SrCu2SiP [I4mm] was studied in r²SCAN, where its L* equals 69, its redness (a*) equals -1, its CIELAB yellow-blue coordinate b* equals 0.00 and its colour coordinate C* (CIELAB) equals 1.